formula, symmetry, method, remark, result
CoPr2C, No. 63, r²SCAN, 4f moments left out; the magnetic order is undecided, largest atomic moment 1.50 μB; magnetisation 0.12 T; size of the spin polarisation at Fermi level 61 %; lead of parallel spins over the best other order 0.0 meV per magnetic atom
VAlCe2O6, No. 14, r2SCAN+U, the magnetic order is undecided, largest atomic moment 1.50 μB; magnetisation 0.41 T; lead of parallel spins over the best other order 1 meV per magnetic atom
Ti2Zr3Si3, No. 193, r²SCAN, the magnetic order is undecided, largest atomic moment 0.28 μB; magnetisation 0.00 T; size of the spin polarisation at Fermi level 0.00 %; lead of parallel spins over the best other order -5 meV per magnetic atom
K2Cu(CO3)2, Fdd2, r²SCAN, -, largest atomic moment 0.66 μB; magnetisation 0.08 T; lead of parallel spins over the best other order 1 meV per magnetic atom
hexagonal perovskite WCr2Ba3O9, -, r²SCAN, -, largest atomic moment 2.27 μB; magnetisation 0.00 T; lead of parallel spins over the best other order -87 meV per magnetic atom
MnPrO4, No. 141, r2SCAN+U, 4f moments left out, largest atomic moment 1.53 μB; magnetisation 0.00 T; lead of parallel spins over the best other order -5 meV per magnetic atom
MnFeGa2, P4/mmm, r²SCAN, -, largest atomic moment 3.35 μB; magnetisation 0.00 T; size of the spin polarisation at Fermi level 0.00 %; lead of parallel spins over the best other order -88 meV per magnetic atom
InV2O5, Cmcm, r2SCAN+U, the magnetic order is undecided, largest atomic moment 1.17 μB; magnetisation 0.36 T; size of the spin polarisation at Fermi level 100 %; lead of parallel spins over the best other order 2 meV per magnetic atom